Calculated properties

With r2SCAN+rVV10, we obtain for Ta_6 on one layer of hexagonal BN (h-BN) (lowest flat-lying form) a shortest Ta-Ta internuclear distance in the cluster of 2.38 Å, a nearest-neighbor distance to a surface N atom of 2.18 Å, a sum of the Bader charges of the cluster atoms of 1.95 e, a total Hirshfeld spin moment of the cluster of 1.9 μ_B and an E_adh (vs. isolated cluster at its as-adsorbed geometry, positive if bound) of 5.67 eV. With GGA-PBEsol, we obtain for a 6-atom Ta cluster on bare tetragonal W2N(001), of the β-Mo2N type (lowest flat-lying form) (remark: the surface is metastable, as it has a lower form) a shortest Ta-Ta internuclear distance in the cluster of 2.75 Å, a nearest-neighbor distance to a surface N atom of 2.00 Å, a sum of the Bader charges of the cluster atoms of 2.00 e, a total Hirshfeld spin moment of the cluster of 0.0 μ_B and an E_adh (vs. isolated cluster at its as-adsorbed geometry, positive if bound) of 28.48 eV. Calculations on a 6-atom Ta cluster on W(110) (lowest heaped or upright form) with r2SCAN+rVV10 yield a shortest Ta-Ta internuclear distance in the cluster of 2.65 Å, a nearest-neighbor distance to a surface W atom of 2.62 Å, a sum of the Bader charges of the cluster atoms of 1.28 e, a total Hirshfeld spin moment of the cluster of 0.0 μ_B and an E_adh (vs. isolated cluster at its as-adsorbed geometry, positive if bound) of 24.61 eV. Calculations on a 3-atom Ta cluster on Si(111), with one CH3 on each top Si atom (lowest flat-lying form) with r2SCAN+rVV10 yield a shortest Ta-Ta internuclear distance in the cluster of 2.41 Å, a nearest-neighbor distance to a surface H atom of 2.12 Å, a sum of the Bader charges of the cluster atoms of 0.50 e, a total Hirshfeld spin moment of the cluster of 0.7 μ_B and an E_adh (vs. isolated cluster at its as-adsorbed geometry, positive if bound) of 1.03 eV. Calculations on Mo(110)-supported Ta6 cluster (lowest flat-lying form) with r2SCAN+rVV10 yield a shortest Ta-Ta internuclear distance in the cluster of 2.72 Å, a nearest-neighbor distance to a surface Mo atom of 2.52 Å, a sum of the Bader charges of the cluster atoms of 0.79 e, a total Hirshfeld spin moment of the cluster of 1.0 μ_B and an E_adh (vs. isolated cluster at its as-adsorbed geometry, positive if bound) of 27.09 eV. Calculations on Ta_3 cluster on the clean AlN(101̄0) surface (lowest heaped or upright form) with r2SCAN+rVV10 yield a shortest Ta-Ta internuclear distance in the cluster of 2.42 Å, a nearest-neighbor distance to a surface N atom of 2.11 Å, a sum of the Bader charges of the cluster atoms of 0.52 e, a total Hirshfeld spin moment of the cluster of 0.4 μ_B and an E_adh (vs. isolated cluster at its as-adsorbed geometry, positive if bound) of 7.03 eV. With r2SCAN+rVV10, we obtain for monolayer WS₂ with an adsorbed Ta_3 cluster (lowest heaped or upright form) a shortest Ta-Ta internuclear distance in the cluster of 2.55 Å, a nearest-neighbor distance to a surface S atom of 2.30 Å, a sum of the Bader charges of the cluster atoms of 1.68 e, a total Hirshfeld spin moment of the cluster of 1.1 μ_B and an E_adh (vs. isolated cluster at its as-adsorbed geometry, positive if bound) of 3.80 eV. Calculations on Ta_5 cluster on the clean GaN(101̄0) surface (lowest flat-lying form) with r2SCAN+rVV10 yield a shortest Ta-Ta internuclear distance in the cluster of 2.51 Å, a nearest-neighbor distance to a surface N atom of 1.92 Å, a sum of the Bader charges of the cluster atoms of 2.81 e, a total Hirshfeld spin moment of the cluster of 1.7 μ_B and an E_adh (vs. isolated cluster at its as-adsorbed geometry, positive if bound) of 17.06 eV. With r2SCAN+rVV10, we obtain for a 6-atom Ta cluster on hydroxylated α-Al₂O₃(0001), with 15.3 bridging OH per nm² (lowest flat-lying form) (remark: may include a change of the surface itself; the flat form isn't level) a shortest Ta-Ta internuclear distance in the cluster of 2.34 Å, a nearest-neighbor distance to a surface O atom of 2.18 Å, a sum of the Bader charges of the cluster atoms of 0.56 e, a total Hirshfeld spin moment of the cluster of 0.1 μ_B and an E_adh (vs. isolated cluster at its as-adsorbed geometry, positive if bound) of 4.68 eV. Calculations on a cluster of 2 Ta atoms on TiN(111) where the next N layer is replaced in full by O (lowest heaped or upright form) with r2SCAN+rVV10 (remark: its magnetic state differs between methods; an idealized termination) yield a shortest Ta-Ta internuclear distance in the cluster of 2.49 Å, a nearest-neighbor distance to a surface O atom of 1.97 Å, a sum of the Bader charges of the cluster atoms of 1.67 e, a total Hirshfeld spin moment of the cluster of 2.8 μ_B and an E_adh (vs. isolated cluster at its as-adsorbed geometry, positive if bound) of 5.30 eV. Calculations on a 5-atom Ta cluster on bare θ-TaN(0001), ending in Ta (lowest flat-lying form) with GGA-PBEsol yield a shortest Ta-Ta internuclear distance in the cluster of 2.61 Å, a nearest-neighbor distance to a surface Ta atom of 2.68 Å, a sum of the Bader charges of the cluster atoms of -0.55 e, a total Hirshfeld spin moment of the cluster of 0.0 μ_B and an E_adh (vs. isolated cluster at its as-adsorbed geometry, positive if bound) of 20.95 eV. Calculations on Ru(0001)-supported Ta5 cluster (lowest heaped or upright form) with r2SCAN+rVV10 (remark: the program warned about an electronic state) yield a shortest Ta-Ta internuclear distance in the cluster of 2.66 Å, a nearest-neighbor distance to a surface Ru atom of 2.47 Å, a sum of the Bader charges of the cluster atoms of 2.74 e, a total Hirshfeld spin moment of the cluster of 0.5 μ_B and an E_adh (vs. isolated cluster at its as-adsorbed geometry, positive if bound) of 20.16 eV. With r2SCAN+rVV10, we obtain for graphene-supported Ta_4 cluster (lowest heaped or upright form) a shortest Ta-Ta internuclear distance in the cluster of 2.57 Å, a nearest-neighbor distance to a surface C atom of 2.37 Å, a sum of the Bader charges of the cluster atoms of 1.57 e, a total Hirshfeld spin moment of the cluster of 1.1 μ_B and an E_adh (vs. isolated cluster at its as-adsorbed geometry, positive if bound) of 3.08 eV. Calculations on Co(0001)-supported Ta4 cluster (lowest heaped or upright form) with RPBE yield a shortest Ta-Ta internuclear distance in the cluster of 2.58 Å, a nearest-neighbor distance to a surface Co atom of 2.42 Å, a sum of the Bader charges of the cluster atoms of 1.64 e, a total Hirshfeld spin moment of the cluster of 0.1 μ_B and an E_adh (vs. isolated cluster at its as-adsorbed geometry, positive if bound) of 10.03 eV. With r2SCAN+rVV10, we obtain for Ta_3 adsorbed on F-covered α-cristobalite SiO₂(101) (4.9 F/nm²) (lowest flat-lying form) (remark: the flat form isn't level) a shortest Ta-Ta internuclear distance in the cluster of 2.44 Å, a nearest-neighbor distance to a surface F atom of 2.19 Å, a sum of the Bader charges of the cluster atoms of 1.29 e, a total Hirshfeld spin moment of the cluster of 1.0 μ_B and an E_adh (vs. isolated cluster at its as-adsorbed geometry, positive if bound) of 2.67 eV. Calculations on Ta_5 cluster on the clean TiC(100) surface (lowest heaped or upright form) with r2SCAN+rVV10 yield a shortest Ta-Ta internuclear distance in the cluster of 2.59 Å, a nearest-neighbor distance to a surface C atom of 2.06 Å, a sum of the Bader charges of the cluster atoms of 1.34 e, a total Hirshfeld spin moment of the cluster of 0.8 μ_B and an E_adh (vs. isolated cluster at its as-adsorbed geometry, positive if bound) of 12.21 eV. With r2SCAN+rVV10, we obtain for Ta_3 cluster on the clean m-HfO₂(1̄11) surface (lowest flat-lying form) a shortest Ta-Ta internuclear distance in the cluster of 2.42 Å, a nearest-neighbor distance to a surface O atom of 2.14 Å, a sum of the Bader charges of the cluster atoms of 1.05 e, a total Hirshfeld spin moment of the cluster of 0.9 μ_B and an E_adh (vs. isolated cluster at its as-adsorbed geometry, positive if bound) of 7.93 eV. Calculations on Al(111)-supported Ta6 cluster (lowest heaped or upright form) with r2SCAN+rVV10 yield a shortest Ta-Ta internuclear distance in the cluster of 2.55 Å, a nearest-neighbor distance to a surface Al atom of 2.58 Å, a total Hirshfeld spin moment of the cluster of 0.0 μ_B and an E_adh (vs. isolated cluster at its as-adsorbed geometry, positive if bound) of 13.74 eV.